Calculated properties

| compound | symmetry | method | result | expt. |
|---|---|---|---|---|
| CsCu2As | Fd-3m | hybrid DFT (HSE06) | calculated least direct gap 2.26 eV | - |
| NaLi5F6 | C2/m | hybrid DFT (HSE06) | calculated least direct gap 10.59 eV; density 2.68 g/cm³ | - |
| NaGeBr3 | R-3 | vdW-DF-cx | calculated least direct gap 3.00 eV | - |
| LaInSe2 | Amm2 | HSEsol | calculated least direct gap 0.68 eV; density 6.69 g/cm³ | - |
| InSiTe3 | R-3 | hybrid DFT (HSE06) | calculated least direct gap 1.44 eV; density 5.12 g/cm³ | - |
| MnSiO3 | Pnma | r²SCAN+U | calculated least direct gap 4.86 eV | - |
| LiScO2 | I41/amd | hybrid DFT (HSE06) | calculated least direct gap 5.86 eV; density 3.43 g/cm³; energy above competing phases -62 meV/atom | - |
| KPt2S3 | R-3m | hybrid DFT (HSE06) | calculated least direct gap 2.21 eV; density 6.19 g/cm³; energy above competing phases -56 meV/atom | KPt2S3 (phase not stated): density = 6.44 g/cm³ (288 K) |